Calculated properties

compound	symmetry	functional	calculated Eg^dir [eV]	isotropic shear modulus μ (Hill approximation) [GPa]	Hill-averaged Young's modulus [GPa]	elastic stiffness coefficient c11 [GPa]	elastic stiffness coefficient c12 [GPa]	elastic stiffness coefficient c13 [GPa]
rhombohedral RaAl2Br6	R3, rhombohedral	HSE06+D3(BJ)	4.436	3.22	8.74	15.91	8.94	5.42